Formula  Case  Theory  Remark  Result
interfacial Li interstitial in the abrupt model of SiO2 on Si(001)  1.69×10¹⁴ per cm²  HSE  includes band bending; a lone dopant may differ; an idealized interface; this method failed its lab check  dopant-induced potential step at the SiO2/Si interface (positive when SiO2 bands rise relative to Si) -2.37 eV
I-42d MgSiAs2(101) on Cmce Ba2PdF6(100)  -  r2SCAN+rVV10 with HSE06 band edges  -  VBM of MgSiAs2 relative to Ba2PdF6 2.88 eV; CBM of MgSiAs2 relative to Ba2PdF6 0.61 eV
I41/amd WB(001)/P-3m1 SrZn2As2(0001) stack  -  r2SCAN+rVV10  -  shortest interatomic distance across the interface 2.19 Å; interface dipole (ID) 0.64 eV
RuGa contact to O-terminated diamond(001)  -  r2SCAN with HSE06 band edges  this method failed its lab check  Schottky barrier to the conduction band 2.92 eV; Schottky barrier to the valence band 2.38 eV
Fm-3m ZrC(100)/R3m BaTiO3(11-20)  -  r2SCAN+rVV10 with HSE06 band edges  this method failed a lab check: a barrier's change between two metals on one substrate  Schottky barrier to the conduction band 0.23 eV; Schottky barrier to the valence band 3.43 eV
ZrBi contact to SiGe(001)  -  r²SCAN  -  interfacial energy 0.85 J/m2
F-43m GaN(110)/P-3m1 Mg3Sb2(10-11) stack  -  r2SCAN+rVV10 with HSE06 band edges  -  VBM of GaN relative to Mg3Sb2 -2.21 eV; CBM of GaN relative to Mg3Sb2 0.28 eV
P42/mnm MnF2(101)/I41/amd LuPO4(110) stack  -  r2SCAN+rVV10 with HSE06 band edges  -  VBM of MnF2 relative to LuPO4 0.98 eV; CBM of MnF2 relative to LuPO4 -2.49 eV
GaN channel with an a-Al0.5Si0.5N1.17 dielectric  -  r²SCAN  a learned potential made the glass  density of the dielectric 2.800 g/cm³; optical dielectric constant of the insulator 3.955
Sn(100) on a baddeleyite-structured HfO2(111) substrate  -  r2SCAN+rVV10  this method failed a lab check: a work of adhesion's change between two substrates  work of separation 0.50 J/m2; W_adh (upper limit 2 × metal surface energy) 0.50 J/m2; contact angle 99 deg
P63/m Si3N4(11-20) on P212121 BaSiO3(001)  -  r2SCAN+rVV10 with HSE06 band edges  -  VBM of Si3N4 relative to BaSiO3 2.66 eV; CBM of Si3N4 relative to BaSiO3 1.99 eV
PbHf0.75Zr0.25O3/YScO3 heterojunction grown on Sr0.5Pb0.5Hf0.5Ti0.5O3(001)  -  a dielectric-dependent hybrid with spin–orbit coupling  this method failed a lab check: barrier for electrons  CBM of YScO3 relative to PbHf0.75Zr0.25O3 2.887 eV
P21/c La2SiO5(10-1)/Fm-3m ZrO2(110) stack  -  r2SCAN+rVV10 with HSE06 band edges  -  VBM of La2SiO5 relative to ZrO2 -0.07 eV; CBM of La2SiO5 relative to ZrO2 1.18 eV
I41md NbAs(001)/Fd-3m MgAl2O4(100)  -  r2SCAN+rVV10 with HSE06 band edges  this method failed a lab check: a barrier's change between two metals on one substrate  Schottky barrier to the conduction band 2.33 eV; Schottky barrier to the valence band 4.94 eV
CuPd(110) on Ta3N5(110) (pseudobrookite structure)  -  r2SCAN+rVV10  -  interface spacing 1.82 Å
P4/mmm TiAlN2(001) [rock salt (100)]/P-3m1 CaCd2P2(10-11)  -  r2SCAN+rVV10 with HSE06 band edges  this method failed a lab check: a barrier's change between two metals on one substrate  Schottky barrier to the conduction band 0.17 eV; Schottky barrier to the valence band 1.45 eV
Ni(111) on GeO2(110) (rutile structure)  -  r2SCAN+rVV10 with HSE06 band edges  -  Schottky barrier to the conduction band 1.29 eV
RhPb2 contact to Ge(001)  -  r2SCAN with HSE06 band edges  this method failed its lab check  Schottky barrier to the conduction band 0.63 eV; Schottky barrier to the valence band 0.03 eV
P6/mmm ScB2(11-20) on I41/a SrMoO4(001)  -  r2SCAN+rVV10 with HSE06 band edges  this method failed a lab check: a barrier's change between two metals on one substrate  Schottky barrier to the conduction band 0.34 eV; Schottky barrier to the valence band 4.84 eV
P4/nmm WO3(001)/Fm-3m KF(100) stack  -  r2SCAN+rVV10 with HSE06 band edges  -  VBM of WO3 relative to KF -0.82 eV; CBM of WO3 relative to KF -7.55 eV
P-6m2 TaN(10-10) on I4/m Ga2Te5(121)  -  r2SCAN+rVV10  -  shortest interatomic distance across the interface 2.02 Å; interface dipole (ID) 0.01 eV
R-3c AlF3(01-12)/P42/mnm MgF2(100) stack  -  r2SCAN+rVV10 with HSE06 band edges  -  VBM of AlF3 relative to MgF2 0.00 eV; CBM of AlF3 relative to MgF2 1.11 eV
Zn in place of Ga at the interface of Au(001) on GaAs(001)  1.56×10¹⁴ per cm²  r²SCAN  an idealized interface; this method failed its lab check on Si and Ge  E_seg (relative to bulk GaAs) -0.68 eV; electron Schottky barrier height shift, doped minus undoped 0.05 eV
ErH2 contact to Ge(001)  -  r2SCAN with HSE06 band edges  this method failed its lab check; 4f levels left out  Schottky barrier to the conduction band 0.20 eV; Schottky barrier to the valence band 0.45 eV